Calculated properties

- fluorine-terminated m-HfO2(-111) with a F surface density of 18.3 nm⁻², reaction Hf(Me2amd)2* + 2 F* → Hf vacancy + HfF2(Me2amd)2(g) (Me2amd = N,N'-dimethylacetamidinate) at a top Hf atom (originally bonded to already come out onto the surface, 6.3 Å from its site, and has 6 F), surface: rebuilt, cell area: 1.31 nm²: HSE06-D3(BJ)//r2SCAN+rVV10 (remark: not checked against measurements; includes a rearrangement of the surface; the surface has many rebuilt forms, and lower ones may exist; the surface is metastable, as it has a lower form) ΔE_des of the etch product 4.14 eV
- amorphous indium gallium zinc oxide with an atomic ratio of In:Ga:Zn = 1:1:2, Zn atom (bonded to 4 O; 4.00 Å from the defect) at an O vacancy (charge 0; the missing O was bonded to 1 Ga and 3 Zn; nearest metals Ga at 1.4 Å, Zn at 1.7 Å, Zn at 2.0 Å, Zn at 2.2 Å and In at 2.9 Å): LAK on r2SCAN geometries (remark: such values missed their lab check; a learned potential made the glass) electric quadrupole interaction constant C_Q(⁶⁷Zn) 22.3 MHz